Calculated properties

* double perovskite Cs2AgInF6, O_F center, dopant: O, 16.7%: DFT (r2SCAN) average nearest-neighbor distance at the doped site 2.013 Å, atomic volume change ΔΩ/Ω_0 -5.084 %
* Si2CGe (P3m1), Ga substituting for Si (4-fold site), 1 in 18: DFT-PBEsol (remark: doubtful) average nearest-neighbor distance at the doped site 2.019 Å